First-principles data

formula & symmetry & method & cell volume per atom [Å^3/atom] \\
\hline
Cd$_3$SeS$_2$ & Imm2 & r2SCAN meta-GGA & 26.5 \\
copper(I) tetracyanoborate (CuBC$_4$N$_4$) & P$\bar{4}$3m & r²SCAN+rVV10 & 15.5 \\
Li$_5$VSi$_2$O$_8$ & P2$_1$ & r²SCAN+U & 10.3 \\
Mg2CdSe3 & Cc & r2SCAN meta-GGA & 27.1 \\
Hf$_4$NbC$_4$ & I4/m & r2SCAN meta-GGA & 13.6 \\
CuBe2GaTe4 & I-42m & r2SCAN meta-GGA & 24.9 \\
Ti3PdC2 & P63/mmc & r2SCAN meta-GGA & 12.2 \\
Sc2SiSe & Cmcm & r2SCAN meta-GGA & 19.2 \\